DFT results

Calculations on substitutional S on Si site 2 (1 Ti and 4 Si neighbors) in layer 1 of the a-Ti0.33Si0.67/Si interface (sample 3) with a tunnelling model on HSE06 with spin–orbit coupling yield a log10 of the contact resistivity in Ω cm² of -9.27.
Calculations on atomic oxygen on the Ru(0001) surface following a 1.5 L O2 exposure at 200 K with kinetic Monte Carlo on BEEF-vdW (Quantum ESPRESSO) yield an oxygen coverage of 0.44 ML.
Calculations on a Σ5(310) grain boundary in Cu with C in hole 1 with r²SCAN (our DFT code, relaxing) yield a segregation energy per defect of -0.619 eV, a boundary energy of 0.47 J/m², an excess volume of 0.418 Å and a specific resistance of 0.618 fΩ m².
With HSE06 with spin–orbit coupling, we obtain for the amorphous Ti0.62Si0.38 contact to Si with C substituted for Si at film site 11 (neighbours: 9 Ti, sample 4) a segregation energy from the bulk of 0.701 eV and a shift of the electron barrier of -0.0202 eV.
With a tunnelling model on r²SCAN (VASP, relaxed, spin orbit: False), we obtain for Sb for Ge in plane 4 (site 4, with 1 Ge and 3 Si as neighbours) at a contact of amorphous Ti0.50(Si,Ge)0.50 on Si0.5Ge0.5, sample 9 a log10 of the contact resistivity in Ω cm² of -9.51.
With a tunnelling model on r²SCAN (VASP, relaxed), we obtain for the Sb-for-Si substitution at plane 4, site 1 (4-fold coordinated by Si) in a-Mo0.33Si0.67-on-Si contact sample 2 a log10 of the contact resistivity in Ω cm² of -9.54.
Calculations on an atom of thallium migrating along Si(0)–Si(II)–O at the model A (001) Si–SiO2 interface (entry 34, 2.38 Å Si–Si bond, 142° Si–O–Si angle) with PET-MAD (a learned potential) yield an energy change in the hop of -2.62 eV and a migration barrier of 0.205 eV.
With ωB97M-V (Psi4, def2-TZVPD), we obtain for SnHCl insertion into H3Si-I a binding energy of the complex of 40.36 kJ/mol and a reaction energy of -80.76 kJ/mol.
Calculations on oxygen on the (0001) face of rhenium subjected to +3% strain with BEEF-vdW (VASP, free layers: 2, layers: 4) yield a O adsorption energy at 1/4 ML of -3.60 eV, a O adsorption energy from 1/4 to 1/2 ML of -3.49 eV, a change in work function at 1/4 ML of 0.06 eV and a upright O vibration at 1/4 ML of 498 cm⁻¹.
With PET-MAD (a learned potential), we obtain for the Σ5(210) Ir tilt boundary decorated with F at the open substitutional site a segregation energy per defect of -1.45 eV and an excess volume of 0.855 Å.
Calculations on Mg migration via O-Si⁴⁺-O in amorphous SiO2 (model E, around site 50, Si-O-Si angles 125° and 131°) with PET-MAD (a learned potential) yield a formation energy relative to the atom in crystalline Si of -1.09 eV and a migration barrier of 1.56 eV.
Calculations on oxygen on the (110) face of chromium with a layer of zinc just beneath the top atomic layer with PET-MAD (a learned potential) yield a O adsorption energy at 1/4 ML of -6.08 eV, a O adsorption energy from 1/4 to 1/2 ML of -4.89 eV, a O adsorption energy from 1/2 to 1 ML of -3.98 eV and a upright O vibration at 1/4 ML of 483 cm⁻¹.
With r²SCAN (VASP, relaxed), we obtain for the As-for-Si substitution at plane 5, site 1 (4-fold coordinated by Si) in a-Ti0.50Si0.50-on-Si contact sample 23 a segregation energy from the bulk of -0.286 eV, a shift of the electron barrier of -0.876 eV and a volume added by the dopant of 1.82 Å³.
Calculations on a Σ5(210) grain boundary in Cu with S in hole 1 and its tight atom taken out, in a 2-fold cell with PET-MAD (a learned potential) yield a segregation energy per defect of -0.409 eV and an excess volume of 1.04 Å.
Calculations on a-Ti0.50(Si,Ge)0.50/Si0.5Ge0.5 interface model 7 with In_Ge in plane 1 (site 3, first shell of 2 Ge and 2 Si) with PET-MAD (a learned potential, unrelaxed) yield a segregation energy from the bulk of -0.757 eV.
Calculations on a Σ11(332) grain boundary in Mo with B in hole 1 and B in hole 2 with PET-MAD (a learned potential) yield a segregation energy per defect of -1.96 eV, a boundary energy of -0.906 J/m² and an excess volume of 0.691 Å.